Computed values

We ran r2SCAN on ordered Ta1.5Nb0.5O5 in Pm, no. 6 and found that its energy of mixing ΔE_mix (reference states: Ta2O5 and Nb2O5, both in space group Pbam) is 0.743 meV/atom.
We ran PBE on the (010) surface of NiCuAl in Imm2 (5.0 Å film) and found that its vacuum work function is 4.41 eV.
We ran LAK on ordered AlP0.5Sb0.5(11-20) surface in R3m, no. 160 (4.1 Å slab) and found that its ionization potential (IP) is 5.73 eV.
We ran PBE on the (110) surface of zinc-blende BP in F-43m (6.4 Å film) and found that its surface energy σ is 1.94 J/m2.
When the Vac(O)^{0} defect (next to 3 Ru) in Ru3TiO8 in R-3, no. 148 (relative to the pure elements, supercell of 24 atoms) is calculated with LDA (remark: doubtful: it includes the strain energy of another functional's geometry), the defect formation energy is 4.55 eV.
We ran rSCAN on a 2D form of VHfSe4 in C2/m, no. 12 (2-layer stack) and found that its vacuum work function is 5.78 eV.
We ran optB88-vdW on a 2D form of Mo2WS3Se3 in Cm, no. 8 (2-layer stack) and found that its theoretical electronic band gap is 1.15 eV.
When Heusler AlRu2Ta in Fm-3m, no. 225 is calculated with PBEsol, the density of states N(E) averaged over approximately EF ± 0.2 eV is 0.035 states/eV per atom.
When the (010) surface of Sc3InN4 in C2/m (8.0 Å film) is calculated with PBEsol, the theoretical electronic band gap is 0.41 eV.
When a film with its surfaces parallel to the (100) planes of ordered GaAs0.4Sb0.6 (≈8-Å-thick layer, film plane {110} in the underlying cubic frame) is calculated with PBEsol, the theoretical minimum direct energy gap is 0.702 eV.
When AlGa2PAs2 in Imm2, no. 44 is calculated with PBE, the polycrystalline longitudinal sound velocity is 5.445 km/s, the transverse elastic wave velocity in the polycrystal is 3.193 km/s and the Debye characteristic temperature from elastic data is 372.2 K.
When the Zn(Li) defect in B1 lithium fluoride (site fraction 1/27) is calculated with PBEsol, the M_tot per cell is 1 μ_B and the largest local magnetic moment (spin contribution) is 0.216 μ_B.